DFT results

HISS predicts that an O vacancy in the interfacial region between an amorphous Al₂O₃ film and the SnO(001) substrate (2.8 Å into the SnO from interface 2, at a site bonded to 4 Sn) (remark: one site in one model; the same calculation in HSE06 missed its lab check) has an ε(+1/0) − E_VBM, SnO of 0.01 eV.